WC gives Mg2 Pb4 Se5 Te1 (#156) a computed Eg (direct) of 1.331 eV.

GW (G0W0@HSE06) gives InGa2AlSb4 (P3m1) a computed Eg (direct) of 0.777 eV.

TASK gives Ca2 N4 Sn1 Zr1 (#10) (under 4 GPa pressure) a computed Eg (direct) of 2.107 eV.

WC predicts that Al2 Ga1 In1 N4 (#166) (ε_biax = +2% in the (0001) plane, all other strains zero) has a computed Eg (direct) of 2.072 eV.